Calculated properties

crystal	symmetry	functional	result
TiNb4S8	P63/mmc	DFT-r2SCAN	saturation magnetization 0.009 T; spin polarization of the density of states at the Fermi level 67 %
Ti3Fe2Pd	P4/mmm	DFT-r2SCAN	volume dependence of the magnetic moment, ∂ln m/∂ln V 2.73; K 143 GPa
Pr3NiGa10	Pmmm	DFT-r2SCAN	dip position in the reflection spectrum 460 nm; reflectance at the local minimum of the reflection spectrum 52 %
Pd2Pt5Cu	I4/mmm	DFT-r2SCAN	plasma frequency 5.45 eV; root mean square (RMS) electron velocity on the Fermi surface 4.07 ×10⁵ m/s; ρ0λ product 7.84 ×10⁻¹⁶ Ω m²; lowest plasma frequency ωp 4.85 eV; Drude plasma energy (maximum over directions) 5.73 eV; figure of merit ρλ along the optimal transport axis 7.11 ×10⁻¹⁶ Ω m²